Computed values

tetragonal TiCu₂P (titanium copper phosphide) (I4₁/amd), Ti 2p core level, reference: titanium, in space group 194 by DFT-r2SCAN → EB referred to the Fermi level 454.25 eV, ΔBE 0.45 eV, core-level shift in the initial-state approximation 0.55 eV, final-state screening contribution to the chemical shift -0.10 eV
Ta2CN (P4/mmm), C 1s core level, reference: graphite, in space group 194 by DFT-r2SCAN → EB referred to the Fermi level 283.16 eV, ΔBE -1.24 eV, core-level shift in the initial-state approximation -0.03 eV, final-state screening contribution to the chemical shift -1.21 eV
hexagonal Nb₅N₆ (niobium nitride) (P6₃/mcm), N 1s core level, reference: TiN, in space group 225 by DFT-r2SCAN → EB referred to the Fermi level 397.20 eV, ΔBE 0.03 eV, core-level shift in the initial-state approximation 0.13 eV, final-state screening contribution to the chemical shift -0.09 eV
monoclinic barium diazenide (C2/c), Ba 3d core level, reference: barium, in space group 229 by DFT-r2SCAN → EB referred to the Fermi level 779.78 eV, ΔBE -0.72 eV, core-level shift in the initial-state approximation -1.35 eV, final-state screening contribution to the chemical shift 0.64 eV
D022 VPt3 (I4/mmm), Pt 4f core level, reference: platinum, in space group 225 by DFT-r2SCAN → EB referred to the Fermi level 71.51 eV, ΔBE 0.44 eV, core-level shift in the initial-state approximation 0.11 eV, final-state screening contribution to the chemical shift 0.33 eV
tau-MnAl (P4/mmm), Mn 2p3/2 core level by DFT-HSE06 → EB referred to the Fermi level 637.30 eV
Zr5Al3C (P63/mcm), Al 2p core level, reference: aluminium, in space group 225 by DFT-r2SCAN → EB referred to the Fermi level 71.16 eV, ΔBE -1.54 eV, core-level shift in the initial-state approximation -1.57 eV, final-state screening contribution to the chemical shift 0.02 eV
orthorhombic Nb₂B₃ (niobium boride) (Cmcm), B 1s core level, reference: ZrB2, in space group 191 by DFT-r2SCAN → EB referred to the Fermi level 188.34 eV, ΔBE 0.44 eV, core-level shift in the initial-state approximation 0.58 eV, final-state screening contribution to the chemical shift -0.14 eV
orthorhombic ZrFeP (zirconium iron phosphide) (Pnma), P 2p core level, reference: CoP, in space group 62 by DFT-r2SCAN → EB referred to the Fermi level 129.09 eV, ΔBE -0.41 eV, core-level shift in the initial-state approximation -0.72 eV, final-state screening contribution to the chemical shift 0.31 eV
hexagonal pentavanadium trisilicide, Si 2p core level, reference: silicon, in space group 227 by DFT-r2SCAN → EB referred to the Fermi level 98.40 eV, ΔBE -0.39 eV, core-level shift in the initial-state approximation -0.22 eV, final-state screening contribution to the chemical shift -0.17 eV
tetragonal HfCuSiAs (P4/nmm), As 3d core level, reference: arsenic, in space group 166 by DFT-r2SCAN → EB referred to the Fermi level 40.97 eV, ΔBE -0.73 eV, core-level shift in the initial-state approximation -0.74 eV, final-state screening contribution to the chemical shift 0.01 eV
cubic YRu₄P₁₂ (yttrium ruthenium phosphide) (Im-3), Ru 3d core level, reference: ruthenium, in space group 194 by DFT-r2SCAN → EB referred to the Fermi level 279.40 eV, ΔBE -0.60 eV, core-level shift in the initial-state approximation -1.10 eV, final-state screening contribution to the chemical shift 0.50 eV
orthorhombic Sr-Ca-Rh compound SrCa₂Rh (Cmcm), Rh 3d core level, reference: rhodium, in space group 225 by DFT-r2SCAN → EB referred to the Fermi level 306.14 eV, ΔBE -1.06 eV, core-level shift in the initial-state approximation -1.51 eV, final-state screening contribution to the chemical shift 0.45 eV
cubic ordered Sn₀.₁₂₅Ge₀.₈₇₅ (P-43m), Ge 3d core level, reference: germanium, in space group 227 by DFT-r2SCAN → EB referred to the Fermi level 29.34 eV, ΔBE -0.02 eV, core-level shift in the initial-state approximation 0.16 eV, final-state screening contribution to the chemical shift -0.18 eV
orthorhombic Pd-Sn compound PdSn₃ (Cmce), Pd 3d core level, reference: palladium, in space group 225 by DFT-r2SCAN → EB referred to the Fermi level 336.89 eV, ΔBE 1.81 eV, core-level shift in the initial-state approximation 1.17 eV, final-state screening contribution to the chemical shift 0.65 eV
orthorhombic BaNiGe (barium nickel germanide) (Pnma), Ge 3d core level, reference: germanium, in space group 227 by DFT-r2SCAN → EB referred to the Fermi level 28.01 eV, ΔBE -1.35 eV, core-level shift in the initial-state approximation -0.93 eV, final-state screening contribution to the chemical shift -0.42 eV